Relaxed structures from a DFT study of the reaction MoF6 → MoF5* + F* (dissociative adsorption) on bare Ta(110)

They can include metastable forms and reference structures, such as a clean host or a free molecule. Learned potentials proposed many of the starting structures, and made any amorphous part.

A slab (F6MoTa64, net moment 1.8 μB), relaxed in r2SCAN+rVV10 with the first 32 atoms held:
71
Lattice="11.4097 0 0 -3.8032 10.7572 0 0 0 27.5" pbc="T T F"
Ta 0.951 1.345 6
Ta 3.803 1.345 6
Ta 6.656 1.345 6
Ta 9.508 1.345 6
Ta 0 4.034 6
Ta 2.852 4.034 6
Ta 5.705 4.034 6
Ta 8.557 4.034 6
Ta -0.951 6.723 6
Ta 1.902 6.723 6
Ta 4.754 6.723 6
Ta 7.606 6.723 6
Ta -1.902 9.412 6
Ta 0.951 9.412 6
Ta 3.803 9.412 6
Ta 6.656 9.412 6
Ta 0 0 8.329
Ta 2.852 0 8.329
Ta 5.705 0 8.329
Ta 8.557 0 8.329
Ta -0.951 2.689 8.329
Ta 1.902 2.689 8.329
Ta 4.754 2.689 8.329
Ta 7.606 2.689 8.329
Ta -1.902 5.379 8.329
Ta 0.951 5.379 8.329
Ta 3.803 5.379 8.329
Ta 6.656 5.379 8.329
Ta -2.852 8.068 8.329
Ta 0 8.068 8.329
Ta 2.852 8.068 8.329
Ta 5.705 8.068 8.329
Ta 0.951 1.344 10.637
Ta 3.805 1.337 10.635
Ta 9.511 1.346 10.629
Ta 0 4.03 10.629
Ta 2.846 4.034 10.63
Ta 5.692 4.041 10.648
Ta 8.549 4.04 10.642
Ta 7.595 6.733 10.648
Ta -1.895 9.413 10.636
Ta 0.963 9.404 10.64
Ta 6.653 9.418 10.63
Ta 6.661 1.344 10.653
Ta -0.949 6.719 10.654
Ta 1.913 6.718 10.66
Ta 3.813 9.403 10.658
Ta 4.736 6.736 10.752
Ta 8.545 0.03 12.841
Ta 0.918 5.378 12.84
Ta 6.68 5.36 12.831
Ta 2.837 0.01 12.881
Ta -0.941 2.682 12.877
Ta 1.921 2.697 12.858
Ta 4.764 2.662 12.861
Ta 7.647 2.707 12.889
Ta 9.505 5.335 12.889
Ta -2.823 8.068 12.861
Ta -0.006 8.103 12.873
Ta 7.604 10.737 12.857
Ta 1.866 10.752 12.874
Ta 3.719 5.242 13.116
Ta 2.805 8.107 13.072
Ta 5.803 8.193 13.116
F 3.959 5.552 15.089
F 3.014 7.948 15.109
F 5.596 7.851 15.086
Mo 4.22 7.097 16.531
F 5.661 6.075 17.05
F 2.775 6.509 17.543
F 4.3 8.653 17.547

A slab (F6MoTa64, net moment 0.6 μB), relaxed in r2SCAN+rVV10 with the first 32 atoms held:
71
Lattice="11.4097 0 0 -3.8032 10.7572 0 0 0 27.5" pbc="T T F"
Ta 0.951 1.345 6
Ta 3.803 1.345 6
Ta 6.656 1.345 6
Ta 9.508 1.345 6
Ta 0 4.034 6
Ta 2.852 4.034 6
Ta 5.705 4.034 6
Ta 8.557 4.034 6
Ta -0.951 6.723 6
Ta 1.902 6.723 6
Ta 4.754 6.723 6
Ta 7.606 6.723 6
Ta -1.902 9.412 6
Ta 0.951 9.412 6
Ta 3.803 9.412 6
Ta 6.656 9.412 6
Ta 0 0 8.329
Ta 2.852 0 8.329
Ta 5.705 0 8.329
Ta 8.557 0 8.329
Ta -0.951 2.689 8.329
Ta 1.902 2.689 8.329
Ta 4.754 2.689 8.329
Ta 7.606 2.689 8.329
Ta -1.902 5.379 8.329
Ta 0.951 5.379 8.329
Ta 3.803 5.379 8.329
Ta 6.656 5.379 8.329
Ta -2.852 8.068 8.329
Ta 0 8.068 8.329
Ta 2.852 8.068 8.329
Ta 5.705 8.068 8.329
Ta 6.648 1.344 10.636
Ta 0.922 1.363 10.635
Ta 9.481 1.358 10.632
Ta 2.846 4.041 10.647
Ta -0.019 4.053 10.632
Ta -0.953 6.728 10.629
Ta 1.909 6.712 10.648
Ta 4.764 6.724 10.63
Ta 6.645 9.416 10.649
Ta 3.81 1.32 10.662
Ta 5.696 4.026 10.698
Ta 8.528 4.054 10.657
Ta 7.613 6.737 10.671
Ta -1.88 9.41 10.662
Ta 0.969 9.397 10.655
Ta 3.815 9.411 10.657
Ta 11.274 0.142 12.849
Ta 1.713 2.774 12.847
Ta 8.519 0.038 12.863
Ta 4.778 2.517 12.903
Ta 7.594 2.67 12.884
Ta 10.379 2.743 12.904
Ta -1.88 5.403 12.884
Ta 0.914 5.411 12.859
Ta 3.801 5.355 12.939
Ta 0.041 8.047 12.866
Ta -2.724 8.081 12.897
Ta -0.885 10.701 12.927
Ta 1.93 10.711 12.873
Ta 5.727 8.083 12.964
Ta 6.731 5.37 13.131
Ta 2.913 8.008 13.187
F 3.053 1.873 14.237
F -2.629 9.95 14.237
Mo 4.816 6.655 14.934
F 3.765 4.88 15.017
F 6.001 8.331 15.066
F 6.465 5.464 15.181
F 3.165 7.861 15.237

A slab (F6MoTa64, net moment 2.6 μB), relaxed in r2SCAN+rVV10 with the first 32 atoms held:
71
Lattice="11.4097 0 0 -3.8032 10.7572 0 0 0 27.5" pbc="T T F"
Ta 0.951 1.345 6
Ta 3.803 1.345 6
Ta 6.656 1.345 6
Ta 9.508 1.345 6
Ta 0 4.034 6
Ta 2.852 4.034 6
Ta 5.705 4.034 6
Ta 8.557 4.034 6
Ta -0.951 6.723 6
Ta 1.902 6.723 6
Ta 4.754 6.723 6
Ta 7.606 6.723 6
Ta -1.902 9.412 6
Ta 0.951 9.412 6
Ta 3.803 9.412 6
Ta 6.656 9.412 6
Ta 0 0 8.329
Ta 2.852 0 8.329
Ta 5.705 0 8.329
Ta 8.557 0 8.329
Ta -0.951 2.689 8.329
Ta 1.902 2.689 8.329
Ta 4.754 2.689 8.329
Ta 7.606 2.689 8.329
Ta -1.902 5.379 8.329
Ta 0.951 5.379 8.329
Ta 3.803 5.379 8.329
Ta 6.656 5.379 8.329
Ta -2.852 8.068 8.329
Ta 0 8.068 8.329
Ta 2.852 8.068 8.329
Ta 5.705 8.068 8.329
Ta 0.951 1.345 10.638
Ta 3.807 1.339 10.633
Ta 6.656 1.344 10.646
Ta 9.505 1.347 10.631
Ta -0.003 4.036 10.631
Ta 2.854 4.038 10.629
Ta 8.547 4.041 10.637
Ta -0.951 6.723 10.646
Ta -1.895 9.411 10.634
Ta 0.96 9.406 10.644
Ta 6.652 9.409 10.63
Ta 5.696 4.054 10.661
Ta 1.927 6.716 10.654
Ta 4.754 6.723 10.726
Ta 7.585 6.725 10.659
Ta 3.818 9.391 10.655
Ta 8.546 0.014 12.825
Ta 4.769 2.661 12.836
Ta 0.934 5.386 12.824
Ta -2.821 8.062 12.834
Ta 2.822 0.022 12.877
Ta 5.662 0.001 12.869
Ta -0.926 2.672 12.87
Ta 1.911 2.706 12.86
Ta 7.643 2.694 12.872
Ta 9.516 5.342 12.873
Ta -0.015 8.108 12.87
Ta 7.594 10.743 12.859
Ta 3.739 5.273 13.081
Ta 6.724 5.335 13.089
Ta 5.784 8.167 13.086
Ta 2.817 8.09 13.194
F 3.982 5.501 15.067
F 5.639 7.874 15.072
F 2.9 8.027 15.088
F 6.534 5.467 15.154
Mo 5.291 6.345 16.502
F 4.719 5.021 17.696
F 6.195 7.398 17.753

A slab (F6MoTa64), relaxed in r2SCAN+rVV10 with the first 32 atoms held:
71
Lattice="11.4097 0 0 -3.8032 10.7572 0 0 0 27.5" pbc="T T F"
Ta 0.951 1.345 6
Ta 3.803 1.345 6
Ta 6.656 1.345 6
Ta 9.508 1.345 6
Ta 0 4.034 6
Ta 2.852 4.034 6
Ta 5.705 4.034 6
Ta 8.557 4.034 6
Ta -0.951 6.723 6
Ta 1.902 6.723 6
Ta 4.754 6.723 6
Ta 7.606 6.723 6
Ta -1.902 9.412 6
Ta 0.951 9.412 6
Ta 3.803 9.412 6
Ta 6.656 9.412 6
Ta 0 0 8.329
Ta 2.852 0 8.329
Ta 5.705 0 8.329
Ta 8.557 0 8.329
Ta -0.951 2.689 8.329
Ta 1.902 2.689 8.329
Ta 4.754 2.689 8.329
Ta 7.606 2.689 8.329
Ta -1.902 5.379 8.329
Ta 0.951 5.379 8.329
Ta 3.803 5.379 8.329
Ta 6.656 5.379 8.329
Ta -2.852 8.068 8.329
Ta 0 8.068 8.329
Ta 2.852 8.068 8.329
Ta 5.705 8.068 8.329
Ta 0.951 1.345 10.63
Ta 3.807 1.337 10.636
Ta 6.656 1.345 10.649
Ta 9.504 1.352 10.636
Ta -0.009 4.034 10.635
Ta 2.856 4.037 10.645
Ta 8.542 4.044 10.647
Ta -0.951 6.723 10.649
Ta -1.892 9.412 10.635
Ta 0.966 9.403 10.647
Ta 6.652 9.41 10.646
Ta 5.689 4.044 10.654
Ta 1.918 6.713 10.657
Ta 4.754 6.723 10.69
Ta 7.59 6.734 10.657
Ta 3.819 9.402 10.653
Ta 0.006 0.011 12.848
Ta 8.551 0.005 12.831
Ta 1.896 2.68 12.849
Ta 4.76 2.684 12.832
Ta 0.938 5.382 12.831
Ta -2.839 8.065 12.831
Ta 2.844 0.006 12.881
Ta -0.942 2.683 12.881
Ta 7.629 2.697 12.876
Ta 9.512 5.355 12.875
Ta -0.003 8.091 12.875
Ta 1.88 10.75 12.876
Ta 3.771 5.335 13.077
Ta 6.653 5.379 13.121
Ta 2.854 8.069 13.12
Ta 5.737 8.109 13.078
F 6.375 5.591 15.108
F 3.136 7.851 15.108
F 3.664 5.225 15.158
F 5.846 8.226 15.158
Mo 4.756 6.724 15.887
F 5.282 5.614 17.282
F 4.239 7.842 17.279

A slab (F6MoTa64, net moment 0.5 μB), relaxed in r2SCAN+rVV10 with the first 32 atoms held:
71
Lattice="11.4097 0 0 -3.8032 10.7572 0 0 0 27.5" pbc="T T F"
Ta 0.951 1.345 6
Ta 3.803 1.345 6
Ta 6.656 1.345 6
Ta 9.508 1.345 6
Ta 0 4.034 6
Ta 2.852 4.034 6
Ta 5.705 4.034 6
Ta 8.557 4.034 6
Ta -0.951 6.723 6
Ta 1.902 6.723 6
Ta 4.754 6.723 6
Ta 7.606 6.723 6
Ta -1.902 9.412 6
Ta 0.951 9.412 6
Ta 3.803 9.412 6
Ta 6.656 9.412 6
Ta 0 0 8.329
Ta 2.852 0 8.329
Ta 5.705 0 8.329
Ta 8.557 0 8.329
Ta -0.951 2.689 8.329
Ta 1.902 2.689 8.329
Ta 4.754 2.689 8.329
Ta 7.606 2.689 8.329
Ta -1.902 5.379 8.329
Ta 0.951 5.379 8.329
Ta 3.803 5.379 8.329
Ta 6.656 5.379 8.329
Ta -2.852 8.068 8.329
Ta 0 8.068 8.329
Ta 2.852 8.068 8.329
Ta 5.705 8.068 8.329
Ta 6.647 1.345 10.636
Ta 0.921 1.363 10.635
Ta 9.48 1.358 10.632
Ta 2.845 4.041 10.647
Ta -0.019 4.054 10.632
Ta -0.953 6.728 10.628
Ta 1.908 6.713 10.648
Ta 4.764 6.725 10.63
Ta 6.644 9.416 10.649
Ta 3.809 1.32 10.662
Ta 5.695 4.028 10.7
Ta 8.527 4.054 10.657
Ta 7.613 6.737 10.67
Ta -1.881 9.41 10.662
Ta 0.968 9.398 10.655
Ta 3.814 9.412 10.658
Ta 11.273 0.142 12.849
Ta 1.71 2.773 12.848
Ta 8.518 0.039 12.863
Ta 4.776 2.515 12.904
Ta 7.594 2.67 12.884
Ta 10.378 2.743 12.905
Ta -1.879 5.404 12.884
Ta 0.914 5.412 12.859
Ta 3.8 5.355 12.938
Ta 0.038 8.048 12.866
Ta -2.727 8.08 12.898
Ta -0.888 10.701 12.928
Ta 1.928 10.711 12.874
Ta 5.725 8.084 12.964
Ta 6.734 5.373 13.13
Ta 2.912 8.008 13.187
F 3.052 1.876 14.238
F -2.63 9.948 14.237
Mo 4.816 6.656 14.934
F 3.768 4.878 15.014
F 5.997 8.335 15.067
F 6.464 5.463 15.18
F 3.166 7.864 15.236

A slab (F6MoTa64), relaxed in r2SCAN+rVV10 with the first 32 atoms held:
71
Lattice="11.4097 0 0 -3.8032 10.7572 0 0 0 27.5" pbc="T T F"
Ta 0.951 1.345 6
Ta 3.803 1.345 6
Ta 6.656 1.345 6
Ta 9.508 1.345 6
Ta 0 4.034 6
Ta 2.852 4.034 6
Ta 5.705 4.034 6
Ta 8.557 4.034 6
Ta -0.951 6.723 6
Ta 1.902 6.723 6
Ta 4.754 6.723 6
Ta 7.606 6.723 6
Ta -1.902 9.412 6
Ta 0.951 9.412 6
Ta 3.803 9.412 6
Ta 6.656 9.412 6
Ta 0 0 8.329
Ta 2.852 0 8.329
Ta 5.705 0 8.329
Ta 8.557 0 8.329
Ta -0.951 2.689 8.329
Ta 1.902 2.689 8.329
Ta 4.754 2.689 8.329
Ta 7.606 2.689 8.329
Ta -1.902 5.379 8.329
Ta 0.951 5.379 8.329
Ta 3.803 5.379 8.329
Ta 6.656 5.379 8.329
Ta -2.852 8.068 8.329
Ta 0 8.068 8.329
Ta 2.852 8.068 8.329
Ta 5.705 8.068 8.329
Ta 0.951 1.345 10.63
Ta 3.807 1.336 10.635
Ta 6.655 1.345 10.649
Ta 9.504 1.353 10.635
Ta -0.008 4.035 10.635
Ta 2.854 4.038 10.645
Ta 8.543 4.045 10.647
Ta -0.951 6.723 10.65
Ta -1.893 9.412 10.635
Ta 0.965 9.402 10.647
Ta 6.654 9.409 10.646
Ta 5.689 4.046 10.656
Ta 1.917 6.712 10.653
Ta 4.754 6.723 10.691
Ta 7.591 6.734 10.654
Ta 3.818 9.4 10.656
Ta 0.007 0.01 12.848
Ta 8.549 0.01 12.83
Ta 1.895 2.681 12.849
Ta 4.762 2.679 12.831
Ta 0.944 5.383 12.831
Ta -2.845 8.064 12.831
Ta 2.843 0.005 12.881
Ta -0.943 2.683 12.881
Ta 7.63 2.695 12.874
Ta 9.51 5.354 12.876
Ta -0.001 8.092 12.876
Ta 1.877 10.752 12.875
Ta 3.773 5.331 13.081
Ta 6.655 5.38 13.119
Ta 2.853 8.068 13.118
Ta 5.735 8.111 13.079
F 6.37 5.575 15.105
F 3.155 7.872 15.103
F 3.704 5.195 15.164
F 5.809 8.248 15.162
Mo 4.759 6.72 15.889
F 5.976 6.565 17.284
F 3.532 6.862 17.279

A slab (F6MoTa64, net moment 0.5 μB), relaxed in r2SCAN+rVV10 with the first 32 atoms held:
71
Lattice="11.4097 0 0 -3.8032 10.7572 0 0 0 27.5" pbc="T T F"
Ta 0.951 1.345 6
Ta 3.803 1.345 6
Ta 6.656 1.345 6
Ta 9.508 1.345 6
Ta 0 4.034 6
Ta 2.852 4.034 6
Ta 5.705 4.034 6
Ta 8.557 4.034 6
Ta -0.951 6.723 6
Ta 1.902 6.723 6
Ta 4.754 6.723 6
Ta 7.606 6.723 6
Ta -1.902 9.412 6
Ta 0.951 9.412 6
Ta 3.803 9.412 6
Ta 6.656 9.412 6
Ta 0 0 8.329
Ta 2.852 0 8.329
Ta 5.705 0 8.329
Ta 8.557 0 8.329
Ta -0.951 2.689 8.329
Ta 1.902 2.689 8.329
Ta 4.754 2.689 8.329
Ta 7.606 2.689 8.329
Ta -1.902 5.379 8.329
Ta 0.951 5.379 8.329
Ta 3.803 5.379 8.329
Ta 6.656 5.379 8.329
Ta -2.852 8.068 8.329
Ta 0 8.068 8.329
Ta 2.852 8.068 8.329
Ta 5.705 8.068 8.329
Ta 6.651 1.344 10.628
Ta 0.924 1.365 10.636
Ta 9.484 1.356 10.633
Ta 2.846 4.044 10.649
Ta -0.021 4.055 10.632
Ta -0.953 6.73 10.635
Ta 4.757 6.713 10.632
Ta 3.816 9.409 10.648
Ta 6.647 9.416 10.648
Ta 3.813 1.325 10.662
Ta 5.694 4.023 10.672
Ta 8.529 4.054 10.657
Ta 1.907 6.712 10.657
Ta 7.611 6.734 10.699
Ta -1.875 9.414 10.661
Ta 0.972 9.4 10.655
Ta 11.265 0.15 12.848
Ta 1.722 2.771 12.849
Ta 8.513 0.024 12.859
Ta 4.784 2.561 12.897
Ta 7.59 2.662 12.884
Ta 10.382 2.748 12.904
Ta -1.889 5.397 12.882
Ta 0.903 5.403 12.863
Ta -2.682 8.102 12.902
Ta 0.053 8.056 12.874
Ta 5.727 8.079 12.941
Ta -0.875 10.713 12.927
Ta 1.935 10.724 12.866
Ta 3.797 5.352 12.964
Ta 6.69 5.311 13.133
Ta 2.93 8.029 13.185
F 3.051 1.849 14.236
F -2.648 9.949 14.236
Mo 4.837 6.687 14.935
F 6.157 8.271 15.02
F 3.655 5.01 15.067
F 6.511 5.53 15.183
F 3.149 7.841 15.236

A slab (F6MoTa64), relaxed in r2SCAN+rVV10 with the first 32 atoms held:
71
Lattice="11.4097 0 0 -3.8032 10.7572 0 0 0 27.5" pbc="T T F"
Ta 0.951 1.345 6
Ta 3.803 1.345 6
Ta 6.656 1.345 6
Ta 9.508 1.345 6
Ta 0 4.034 6
Ta 2.852 4.034 6
Ta 5.705 4.034 6
Ta 8.557 4.034 6
Ta -0.951 6.723 6
Ta 1.902 6.723 6
Ta 4.754 6.723 6
Ta 7.606 6.723 6
Ta -1.902 9.412 6
Ta 0.951 9.412 6
Ta 3.803 9.412 6
Ta 6.656 9.412 6
Ta 0 0 8.329
Ta 2.852 0 8.329
Ta 5.705 0 8.329
Ta 8.557 0 8.329
Ta -0.951 2.689 8.329
Ta 1.902 2.689 8.329
Ta 4.754 2.689 8.329
Ta 7.606 2.689 8.329
Ta -1.902 5.379 8.329
Ta 0.951 5.379 8.329
Ta 3.803 5.379 8.329
Ta 6.656 5.379 8.329
Ta -2.852 8.068 8.329
Ta 0 8.068 8.329
Ta 2.852 8.068 8.329
Ta 5.705 8.068 8.329
Ta 0.957 1.347 10.634
Ta 3.812 1.338 10.641
Ta 9.508 1.352 10.63
Ta 0 4.034 10.636
Ta 2.853 4.029 10.635
Ta 8.561 4.034 10.631
Ta -0.951 6.719 10.629
Ta 1.895 6.72 10.63
Ta 4.743 6.731 10.649
Ta 7.6 6.727 10.643
Ta 6.663 1.337 10.658
Ta 5.711 4.033 10.65
Ta -1.9 9.408 10.652
Ta 0.963 9.409 10.664
Ta 3.788 9.424 10.749
Ta 6.644 9.422 10.651
Ta 7.596 2.712 12.849
Ta 5.738 8.042 12.838
Ta -0.032 8.066 12.845
Ta 0.03 0.003 12.861
Ta 2.842 0.033 12.875
Ta 1.885 2.703 12.88
Ta 4.723 2.687 12.873
Ta 10.455 2.674 12.864
Ta -1.893 5.373 12.877
Ta 0.967 5.387 12.865
Ta 3.81 5.357 12.863
Ta 6.691 5.39 12.888
Ta 8.558 8.031 12.889
Ta 5.65 0.047 13.059
Ta 8.653 0.114 13.086
Ta 2.781 7.944 13.082
F 3.046 8.325 15.082
F 4.636 10.454 15.079
F 2.068 10.591 15.114
Mo 3.294 9.786 16.498
F 4.601 8.679 17.133
F 7.089 0.684 17.281
F 1.981 9.154 17.656

A slab (F6MoTa64, net moment 1.8 μB), relaxed in r2SCAN+rVV10 with the first 32 atoms held:
71
Lattice="11.4097 0 0 -3.8032 10.7572 0 0 0 27.5" pbc="T T F"
Ta 0.951 1.345 6
Ta 3.803 1.345 6
Ta 6.656 1.345 6
Ta 9.508 1.345 6
Ta 0 4.034 6
Ta 2.852 4.034 6
Ta 5.705 4.034 6
Ta 8.557 4.034 6
Ta -0.951 6.723 6
Ta 1.902 6.723 6
Ta 4.754 6.723 6
Ta 7.606 6.723 6
Ta -1.902 9.412 6
Ta 0.951 9.412 6
Ta 3.803 9.412 6
Ta 6.656 9.412 6
Ta 0 0 8.329
Ta 2.852 0 8.329
Ta 5.705 0 8.329
Ta 8.557 0 8.329
Ta -0.951 2.689 8.329
Ta 1.902 2.689 8.329
Ta 4.754 2.689 8.329
Ta 7.606 2.689 8.329
Ta -1.902 5.379 8.329
Ta 0.951 5.379 8.329
Ta 3.803 5.379 8.329
Ta 6.656 5.379 8.329
Ta -2.852 8.068 8.329
Ta 0 8.068 8.329
Ta 2.852 8.068 8.329
Ta 5.705 8.068 8.329
Ta 0.958 1.345 10.635
Ta 3.815 1.336 10.639
Ta 9.506 1.351 10.63
Ta 0.001 4.034 10.637
Ta 2.854 4.027 10.635
Ta 8.56 4.035 10.629
Ta -0.951 6.72 10.629
Ta 1.895 6.724 10.63
Ta 4.741 6.73 10.648
Ta 7.598 6.729 10.643
Ta 6.645 9.423 10.648
Ta 6.665 1.335 10.659
Ta 5.71 4.034 10.653
Ta -1.899 9.408 10.654
Ta 0.963 9.407 10.659
Ta 3.786 9.425 10.753
Ta 7.594 2.72 12.841
Ta -0.033 8.069 12.84
Ta 5.728 8.051 12.829
Ta 0.03 0 12.86
Ta 2.847 0.035 12.874
Ta 1.888 2.699 12.881
Ta 4.719 2.683 12.874
Ta 10.457 2.669 12.857
Ta -1.893 5.372 12.877
Ta 0.97 5.387 12.857
Ta 3.814 5.35 12.86
Ta 6.696 5.396 12.889
Ta 8.554 8.024 12.889
Ta 5.655 0.037 13.072
Ta 8.657 0.126 13.117
Ta 2.767 7.93 13.118
F 3.005 8.238 15.09
F 2.068 10.642 15.11
F 4.638 10.554 15.088
Mo 3.269 9.787 16.531
F 4.719 8.769 17.033
F 1.822 9.199 17.54
F 7.156 0.578 17.559

A slab (F6MoTa64), relaxed in r2SCAN+rVV10 with the first 32 atoms held:
71
Lattice="11.4097 0 0 -3.8032 10.7572 0 0 0 27.5" pbc="T T F"
Ta 0.951 1.345 6
Ta 3.803 1.345 6
Ta 6.656 1.345 6
Ta 9.508 1.345 6
Ta 0 4.034 6
Ta 2.852 4.034 6
Ta 5.705 4.034 6
Ta 8.557 4.034 6
Ta -0.951 6.723 6
Ta 1.902 6.723 6
Ta 4.754 6.723 6
Ta 7.606 6.723 6
Ta -1.902 9.412 6
Ta 0.951 9.412 6
Ta 3.803 9.412 6
Ta 6.656 9.412 6
Ta 0 0 8.329
Ta 2.852 0 8.329
Ta 5.705 0 8.329
Ta 8.557 0 8.329
Ta -0.951 2.689 8.329
Ta 1.902 2.689 8.329
Ta 4.754 2.689 8.329
Ta 7.606 2.689 8.329
Ta -1.902 5.379 8.329
Ta 0.951 5.379 8.329
Ta 3.803 5.379 8.329
Ta 6.656 5.379 8.329
Ta -2.852 8.068 8.329
Ta 0 8.068 8.329
Ta 2.852 8.068 8.329
Ta 5.705 8.068 8.329
Ta 0.954 1.348 10.634
Ta 3.807 1.341 10.637
Ta 6.662 1.344 10.643
Ta 9.516 1.356 10.612
Ta 0.001 4.036 10.64
Ta 2.853 4.026 10.625
Ta 5.71 4.032 10.645
Ta 8.56 4.038 10.636
Ta -0.958 6.721 10.625
Ta 1.896 6.715 10.632
Ta 7.602 6.726 10.638
Ta -1.905 9.417 10.646
Ta 6.653 9.418 10.643
Ta 4.755 6.724 10.686
Ta 0.952 9.413 10.686
Ta 3.803 9.413 10.758
Ta 2.83 0.053 12.878
Ta 5.647 0.061 12.925
Ta 1.883 2.718 12.874
Ta 4.722 2.681 12.887
Ta 7.585 2.698 12.858
Ta 10.443 2.665 12.865
Ta 3.823 5.286 12.863
Ta -1.866 5.371 12.875
Ta 0.97 5.404 12.882
Ta 6.714 5.373 12.878
Ta 5.781 8.034 12.926
Ta 8.56 8.036 12.887
Ta -0.094 8.055 12.864
Ta -3.784 10.741 12.856
Ta 8.667 0.154 13.036
Ta 2.767 7.946 12.953
F 4.381 7.971 14.61
F 2.25 9.48 14.608
F 4.542 10.466 15.045
Mo 3.614 9.146 16.231
F 2.553 7.673 16.514
F 5.102 8.936 17.309
F 2.918 10.459 17.334

A slab (F6MoTa64, net moment 1.9 μB), relaxed in r2SCAN+rVV10 with the first 32 atoms held:
71
Lattice="11.4097 0 0 -3.8032 10.7572 0 0 0 27.5" pbc="T T F"
Ta 0.951 1.345 6
Ta 3.803 1.345 6
Ta 6.656 1.345 6
Ta 9.508 1.345 6
Ta 0 4.034 6
Ta 2.852 4.034 6
Ta 5.705 4.034 6
Ta 8.557 4.034 6
Ta -0.951 6.723 6
Ta 1.902 6.723 6
Ta 4.754 6.723 6
Ta 7.606 6.723 6
Ta -1.902 9.412 6
Ta 0.951 9.412 6
Ta 3.803 9.412 6
Ta 6.656 9.412 6
Ta 0 0 8.329
Ta 2.852 0 8.329
Ta 5.705 0 8.329
Ta 8.557 0 8.329
Ta -0.951 2.689 8.329
Ta 1.902 2.689 8.329
Ta 4.754 2.689 8.329
Ta 7.606 2.689 8.329
Ta -1.902 5.379 8.329
Ta 0.951 5.379 8.329
Ta 3.803 5.379 8.329
Ta 6.656 5.379 8.329
Ta -2.852 8.068 8.329
Ta 0 8.068 8.329
Ta 2.852 8.068 8.329
Ta 5.705 8.068 8.329
Ta 0.954 1.349 10.635
Ta 3.809 1.341 10.637
Ta 6.662 1.343 10.639
Ta 9.514 1.353 10.616
Ta 0.002 4.036 10.641
Ta 2.855 4.026 10.626
Ta 5.711 4.033 10.646
Ta 8.561 4.038 10.635
Ta -0.959 6.723 10.626
Ta 1.893 6.712 10.626
Ta 7.601 6.727 10.637
Ta -1.905 9.418 10.647
Ta 6.652 9.419 10.639
Ta 4.753 6.724 10.689
Ta 0.951 9.412 10.689
Ta 3.803 9.412 10.759
Ta 2.828 0.06 12.877
Ta 5.652 0.059 12.923
Ta 1.884 2.72 12.876
Ta 4.72 2.681 12.887
Ta 7.586 2.694 12.851
Ta 10.443 2.666 12.861
Ta 3.829 5.277 12.873
Ta -1.866 5.372 12.875
Ta 0.972 5.408 12.879
Ta 6.721 5.374 12.877
Ta 2.757 7.935 12.95
Ta 5.781 8.038 12.922
Ta 8.56 8.033 12.888
Ta -0.106 8.059 12.872
Ta -3.791 10.739 12.851
Ta 8.661 0.148 13.059
F 4.358 7.914 14.564
F 2.211 9.438 14.568
F 4.54 10.445 15.045
Mo 3.599 9.111 16.261
F 2.536 7.609 16.448
F 5.063 8.873 17.382
F 2.9 10.413 17.39

A slab (F6MoTa64), relaxed in r2SCAN+rVV10 with the first 32 atoms held:
71
Lattice="11.4097 0 0 -3.8032 10.7572 0 0 0 27.5" pbc="T T F"
Ta 0.951 1.345 6
Ta 3.803 1.345 6
Ta 6.656 1.345 6
Ta 9.508 1.345 6
Ta 0 4.034 6
Ta 2.852 4.034 6
Ta 5.705 4.034 6
Ta 8.557 4.034 6
Ta -0.951 6.723 6
Ta 1.902 6.723 6
Ta 4.754 6.723 6
Ta 7.606 6.723 6
Ta -1.902 9.412 6
Ta 0.951 9.412 6
Ta 3.803 9.412 6
Ta 6.656 9.412 6
Ta 0 0 8.329
Ta 2.852 0 8.329
Ta 5.705 0 8.329
Ta 8.557 0 8.329
Ta -0.951 2.689 8.329
Ta 1.902 2.689 8.329
Ta 4.754 2.689 8.329
Ta 7.606 2.689 8.329
Ta -1.902 5.379 8.329
Ta 0.951 5.379 8.329
Ta 3.803 5.379 8.329
Ta 6.656 5.379 8.329
Ta -2.852 8.068 8.329
Ta 0 8.068 8.329
Ta 2.852 8.068 8.329
Ta 5.705 8.068 8.329
Ta 0.946 1.347 10.619
Ta 3.812 1.337 10.647
Ta 6.66 1.337 10.646
Ta 9.501 1.345 10.625
Ta -0.002 4.041 10.627
Ta -0.944 6.722 10.646
Ta 4.767 6.715 10.648
Ta -1.892 9.408 10.646
Ta 2.866 4.044 10.672
Ta 5.706 4.025 10.659
Ta 8.551 4.038 10.659
Ta 1.916 6.711 10.653
Ta 7.615 6.725 10.659
Ta 0.963 9.404 10.668
Ta 3.82 9.402 10.653
Ta 6.651 9.396 10.672
Ta 0.008 0.039 12.838
Ta 8.561 0.003 12.846
Ta 1.863 2.665 12.838
Ta 2.793 0.043 12.86
Ta 5.712 0.001 12.932
Ta 4.785 2.62 12.879
Ta 7.618 2.64 12.887
Ta 10.443 2.7 12.87
Ta 6.717 5.336 12.872
Ta -1.851 5.384 12.886
Ta 0.945 5.377 12.85
Ta 2.98 7.976 12.934
Ta -2.782 8.063 12.877
Ta 0 8.061 12.932
Ta 3.876 5.391 13.098
Ta 5.716 7.998 13.113
F 1.47 9.044 14.248
F 3.669 5.048 15.042
F 5.954 8.277 15.062
Mo 4.062 7.189 15.421
F 2.333 6.88 16.064
F 3.772 8.917 16.071
F 5.42 6.225 16.276
